According to hybrid DFT (HSE06), a Si dangling bond (backed by three C) with added SH near the interface of Al2O3 on 4H-SiC(0001) (distance from interface 1 0.9 Å, within 4H-SiC, (0001) Si-face in contact with Al₂O₃) (remark: one site in one model; the passivant also bonds to other atoms; its depth differs with its charge) has a spin-only total magnetic moment of the supercell, charge state 0 of 0.00 Bohr magnetons. According to DFT (r2SCAN), the hydrogen-tungsten pair (Hᵢ–W_Hf) in HfZrO₄ (HZO) [Pc] (polar orthorhombic phase, Hf and Zr in alternate (001) planes, charge -2, C1 symmetry, local vibrational mode: the 2nd highest of 3) has a change in harmonic wavenumber upon deuteration at the defect's H site of -369.9 cm-1 and a ν(H)/ν(D) (harmonic, H → D at the defect) of 1.383. At the DD-PBE0 on HSE06 geometries level, a cadmium-for-titanium substitution in antiferrodistortive strontium titanate (charge -1, spin 1/2, about C1 symmetry, nucleus: O with 2 Ti at 2.02 to 2.09 Å, 1 O at 2.24 Å and 2 Sr at 2.64 to 2.80 Å, with the most spin) (remark: this charge is never the stable one; some of the distortion may be the host's own) shows a Fermi contact hyperfine coupling a_iso of ¹⁷O of -50.0 MHz, an axial component of the ¹⁷O hyperfine tensor, (A∥ − A_iso)/2 of -75.5 MHz, an oxygen-17 quadrupole coupling constant (QCC) of -7.48 MHz and a site spin magnetisation (Voronoi-cell integration) of 0.479 electrons. At the DFT (r2SCAN) level, Si on Ge's site next to interstitial Li in diamond-cubic Ge [Fd-3m] (at the measured lattice, charge +1, C2v symmetry, local vibrational mode: the 6th highest of 6, shared by the defect's Si and Li) shows an ω_harm of 348 cm-1, a harmonic frequency with ⁶Li replacing ⁷Li at the defect's Li site of 352 cm-1 and a harmonic frequency with the defect's ²⁸Si replaced by ³⁰Si of 340 cm-1. According to rev-vdW-DF2, SiH₂I₂* → SiH₂I* + I* over Si-terminated Mo₃Si(110) in the presence of 3.0 CO per nm² (surface cell area 1.35 nm²) has a length of the breaking I-Si bond in the transition state of 2.93 Å, an absolute value of the transition-state imaginary frequency, frozen slab of 47 cm-1, a transition-state net Bader charge of the adsorbate of -0.49 e and a ZPVE correction to the forward barrier height of -0.02 eV. At the rev-vdW-DF2 level, the band of the symmetric N-C stretch of CH2 bonded to C and N (mixed with the N-Si stretch of SiH2 bonded to N and O; rock of CH3 bonded to C; the lower in wavenumber of 2 such; one mode per cell) at the reacting site before the step O-H* + O-SiH2(NEt2)* → (O)2SiH2* + HNEt2 (earlier: SiH2(NEt2)2 binds at O-H and loses NEt2 as HNEt2) on amorphous InGaZnO₄ surface model (OH coverage = 6.9 nm⁻²) (cell area 1.2 nm²) (remark: one small patch, and a learned potential made the glass) shows a ⟨d⟩ of the stretching bonds of 1.478 Å. According to one-shot HSE06 on r2SCAN+rVV10 orbitals and geometries, a Pca2_1 HfO₂ (011) slab in vacuum (6 cation layers) (polar c axis, 1 O²⁻ moved from the negative face to the positive face per 1×2 surface supercell of 74 Å²) (remark: not checked against measurements; the bare film is only metastable) has a ΔE per added surface charge pair vs. the bare slab (ΔE < 0 is favorable) of -1.942 eV and a change in ionization potential relative to the bare film (from the bulk VBM, averaged over both surfaces) of -0.04 eV. According to HSE06 on r2SCAN geometries, AlAs (F-43m) with Si on 6.25% of the Al sites (1.4×10²¹ cm⁻³) (periodic array of neutral dopants, at the undoped r2SCAN lattice, no spin-orbit coupling) (remark: this method missed its lab check) has an electron conductivity effective mass of 0.466 m_e and a bare free-carrier plasmon energy of 2.01 eV.